Within RPBE, an ordered alloy formed by replacing 1 out of every 32 Si atoms with C in Si (Fd-3m) (modeled as electrically neutral Si31C in a I-43m cell) is found to have an average lattice parameter a referred to the host unit cell of 5.425 Å. An ordered alloy formed by replacing 1 out of every 8 Ga atoms with Cd in GaAs (F-43m) (modeled as electrically neutral Ga7CdAs8 in a F-43m cell) was studied in DFT-PBEsol, where its average lattice parameter a referred to the host unit cell equals 5.705 Å. An ordered alloy with B on 1 of 2 Al sites in AlN (P63mc) (wurtzite structure, neutral AlBN2 cell of symmetry P3m1, B fills whole (0001) planes) was studied in DFT-r2SCAN, where its average lattice parameter a referred to the host unit cell equals 2.858 Å, its average lattice parameter c referred to the host unit cell equals 4.646 Å and its solute-induced change in volume ΔV per atom of boron, referenced to the pure matrix equals -8.7 Å³.